Computed values

scalar-relativistic CCSD(T) gives a free pair of neutral helium and scandium atoms (lowest-lying state found, classical elastic scattering, repulsive part of the interaction, vs. relative kinetic energy) (remark: not checked against measurements) a momentum-transfer cross section (at 100 eV) of 1.28 Å², a momentum-transfer cross section (at 300 eV) of 0.581 Å², a momentum-transfer cross section (at 1000 eV) of 0.211 Å² and a momentum-transfer cross section (at 3000 eV) of 0.0647 Å².

scalar-relativistic r2SCAN predicts that a free pair of neutral chromium and tin atoms (lowest-lying state found, classical elastic scattering, repulsive part of the interaction, vs. relative kinetic energy) (remark: not checked against measurements) has a momentum-transfer cross section (at 100 eV) of 4.55 Å², a momentum-transfer cross section (at 300 eV) of 2.76 Å², a momentum-transfer cross section (at 1000 eV) of 1.44 Å² and a momentum-transfer cross section (at 3000 eV) of 0.758 Å².

scalar-relativistic CCSD(T) gives a free pair of neutral argon and titanium atoms (lowest-lying state found, classical elastic scattering, repulsive part of the interaction, vs. relative kinetic energy) (remark: not checked against measurements; less sure, as one determinant describes the pair poorly) a momentum-transfer cross section (at 1000 eV) of 0.943 Å² and a momentum-transfer cross section (at 3000 eV) of 0.421 Å².

scalar-relativistic r2SCAN predicts that a free pair of neutral copper and tungsten atoms (lowest-lying state found, classical elastic scattering, repulsive part of the interaction, vs. relative kinetic energy) (remark: not checked against measurements) has a momentum-transfer cross section (at 100 eV) of 4.16 Å², a momentum-transfer cross section (at 300 eV) of 2.71 Å², a momentum-transfer cross section (at 1000 eV) of 1.58 Å² and a momentum-transfer cross section (at 3000 eV) of 0.895 Å².

scalar-relativistic CCSD(T) gives a free pair of neutral iodine and osmium atoms (lowest-lying state found, classical elastic scattering, repulsive part of the interaction, vs. relative kinetic energy) (remark: not checked against measurements) a momentum-transfer cross section (at 100 eV) of 5.82 Å², a momentum-transfer cross section (at 300 eV) of 3.83 Å², a momentum-transfer cross section (at 1000 eV) of 2.20 Å² and a momentum-transfer cross section (at 3000 eV) of 1.23 Å².

scalar-relativistic MP2 predicts that a free pair of neutral germanium and zirconium atoms (lowest-lying state found, classical elastic scattering, repulsive part of the interaction, vs. relative kinetic energy) (remark: not checked against measurements; less sure, as one determinant describes the pair poorly) has a momentum-transfer cross section (at 100 eV) of 4.38 Å², a momentum-transfer cross section (at 300 eV) of 2.69 Å², a momentum-transfer cross section (at 1000 eV) of 1.45 Å² and a momentum-transfer cross section (at 3000 eV) of 0.775 Å².

scalar-relativistic PBE0 gives a free pair of neutral vanadium and cobalt atoms (lowest-lying state found, classical elastic scattering, repulsive part of the interaction, vs. relative kinetic energy) (remark: not checked against measurements) a momentum-transfer cross section (at 100 eV) of 2.87 Å², a momentum-transfer cross section (at 300 eV) of 1.81 Å², a momentum-transfer cross section (at 1000 eV) of 0.998 Å² and a momentum-transfer cross section (at 3000 eV) of 0.520 Å².

scalar-relativistic Hartree-Fock gives a free pair of neutral beryllium and osmium atoms (lowest-lying state found, classical elastic scattering, repulsive part of the interaction, vs. relative kinetic energy) (remark: not checked against measurements) a momentum-transfer cross section (at 100 eV) of 2.39 Å², a momentum-transfer cross section (at 300 eV) of 1.34 Å², a momentum-transfer cross section (at 1000 eV) of 0.631 Å² and a momentum-transfer cross section (at 3000 eV) of 0.279 Å².